Computed values

Ag2SnGeBr6 [R3], -4.5% uniaxial strain along [0001] by r²SCAN => V/N 32 Å³/atom
Ba₄Pd₄SeTe₃ [Imm2] by r²SCAN => V/N 28 Å³/atom
sodium lithium thallium antimonide NaLiTlSb [R3m] by AM05 (remark: doubtful: it relaxed to a cell whose proportions differ from the given one's by over 8%) => V/N 28 Å³/atom
rubidium calcium chloride RbCa₂Cl₅ [Immm], at p = 1.5 GPa by SCAN+rVV10 => V/N 25 Å³/atom